Calculated properties

Crystal, Case, Theory, Remark, Reaction energy of ligand uptake [eV]
"fluorinated α-Al2O3(0001), with 15.3 F per nm²", "reaction Al* + F* + Hacnac(g) → Al(acnac)* + HF(g) (acnac = 4-iminopent-2-en-2-olate) at a top Al atom (originally bonded to 3 O and 3 F), 1.37 nm² cell", RPBE//r2SCAN+rVV10, not checked against measurements, 1.47
amorphous HfO2 with 6.7 F per nm², "reaction Hf(acac)2* + F* + Sn(acac)2(g) → Hf(acac)3* + SnF(acac)(g) at a top Hf atom (originally bonded to 5 F and 1 O), 1.19 nm² cell", rev-vdW-DF2//r2SCAN+rVV10, "not checked against measurements; a state may be metastable; crowded by its periodic images; one patch of a glass that a learned potential made; the surface is metastable, as it has a lower form", -0.22
α-AlF3(01-12) decorated with a single added AlF3 unit, "reaction AlH2* + F* + H2(g) → AlH3* + HF(g) at the added Al atom (originally bonded to 5 F), A = 1.92 nm² per surface cell", rev-vdW-DF2//r2SCAN+rVV10, not checked against measurements; a state may be metastable, 2.20
amorphous ZrF4, "reaction Zr(acac)* + F* + Sn(acac)2(g) → Zr(acac)2* + SnF(acac)(g) at a top Zr atom (originally bonded to 6 F), A = 1.39 nm² per surface cell", rev-vdW-DF2//r2SCAN+rVV10, not checked against measurements; a state may be metastable; crowded by its periodic images; one site of one small amorphous model, -0.57
bare β-Ga2O3(010), "reaction GaCl3* + pyridine(g) → GaCl3(py)* (py = pyridine) at a top Ga atom (originally bonded to 3 O), 1.37 nm² cell", HSE06-D3(BJ)//r2SCAN+rVV10, "not checked against measurements; a state may be metastable; the surface is metastable, as it has a lower form", -0.86